Simulation summary

- GeTa3(PO4)6 (R3): r²SCAN minimum phosphorus–oxygen bond distance d$_{min}$ 1.52 Å, minimum germanium–oxygen bond distance d$_{min}$ 1.87 Å, minimum tantalum–oxygen bond distance d$_{min}$ 1.95 Å
- PbGaBrCl4 (C2/m): r²SCAN+rVV10 minimum gallium–chlorine bond distance d$_{min}$ 2.18 Å, minimum lead–bromine bond distance d$_{min}$ 2.82 Å
- AgZrGe$_2$O$_7$ (C2): r²SCAN minimum germanium–oxygen bond distance d$_{min}$ 1.73 Å, minimum zirconium–oxygen bond distance d$_{min}$ 2.00 Å, minimum silver–oxygen bond distance d$_{min}$ 2.20 Å
- SrMgPH (R-3m): r²SCAN minimum strontium–hydrogen bond distance d$_{min}$ 2.52 Å, minimum magnesium–phosphorus bond distance d$_{min}$ 2.58 Å
- Ni$_5$Zn (Cmmm): r²SCAN Ni–Ni nearest-neighbor distance 2.44 Å, minimum nickel–zinc bond distance d$_{min}$ 2.49 Å
- CuMn3O8 (R-3m): r²SCAN+U+rVV10 minimum manganese–oxygen bond distance d$_{min}$ 1.90 Å, minimum copper–oxygen bond distance d$_{min}$ 1.92 Å
- Ag3SbCl2F6 (C2/m): r²SCAN minimum antimony–fluorine bond distance d$_{min}$ 1.90 Å, minimum silver–chlorine bond distance d$_{min}$ 2.47 Å
- Ag3BiSe3 (R3c): r²SCAN+rVV10 minimum silver–selenium bond distance d$_{min}$ 2.58 Å, minimum bismuth–selenium bond distance d$_{min}$ 2.74 Å
- Sc$_4$CuAl$_{12}$ (Im-3m): r²SCAN minimum copper–aluminum bond distance d$_{min}$ 2.40 Å, Al–Al nearest-neighbor distance 2.73 Å, minimum scandium–aluminum bond distance d$_{min}$ 2.95 Å
- Ti$_2$MnRu (P4/mmm): r²SCAN minimum titanium–manganese bond distance d$_{min}$ 2.63 Å, minimum titanium–ruthenium bond distance d$_{min}$ 2.63 Å
- IrAu$_8$ (I4/mmm): r²SCAN Au–Au nearest-neighbor distance 2.85 Å, minimum iridium–gold bond distance d$_{min}$ 2.87 Å
- CsKCdBr$_4$ (P2$_1$/m): r²SCAN+rVV10 minimum cadmium–bromine bond distance d$_{min}$ 2.58 Å, minimum potassium–bromine bond distance d$_{min}$ 3.26 Å, minimum cesium–bromine bond distance d$_{min}$ 3.50 Å